- MoF6 adsorbed on fluorinated monoclinic HfO2(001), with 7.6 bridging F per nm², coverage 0.95 per nm², reacted: split into MoF5 (on Hf and O) and F (on Hf), 1 Mo-F bond opened: HSE06-D3//r2SCAN+rVV10 (remark: not checked against measurements; one of several forms of this termination; the surface is metastable, as it has a lower form; other products may be lower) energy change on reactive adsorption of the gas-phase molecule (negative if exothermic) -1.77 eV
- CF3COOH adsorbed on dried amorphous SiO2, with strained, exposed Si and 1.4 free OH per nm², coverage 0.69 per nm², reacted: split into C2O2F3 (on Si) and H (on O), 1 O-H bond opened: ωB97M-V//r2SCAN+rVV10 (remark: the same calculation in r2SCAN+rVV10 missed its lab check; one small patch, and a learned potential made the glass; the surface is metastable, as it has a lower form; other products may be lower) energy change on reactive adsorption of the gas-phase molecule (negative if exothermic) -2.27 eV
- SiH2Cl2 on bare h-La2O3(0001), coverage 0.83 per nm², reacted: split into SiH2Cl (on La and O) and Cl (on La), 1 Si-Cl bond opened: ωB97M-V//r2SCAN+rVV10 (remark: not checked against measurements; other products may be lower) energy change on reactive adsorption of the gas-phase molecule (negative if exothermic) -2.43 eV
- F2 on non-crystalline Si3N4 with surface densities of 4.3 NH2 and 4.3 NH per nm², coverage 0.86 per nm², reacted: split into 2 × F (on Si), 1 F-F bond opened: ωB97M-V//r2SCAN+rVV10 (remark: not checked against measurements; one small patch, and a learned potential made the glass; the surface is metastable, as it has a lower form) energy change on reactive adsorption of the gas-phase molecule (negative if exothermic) -5.65 eV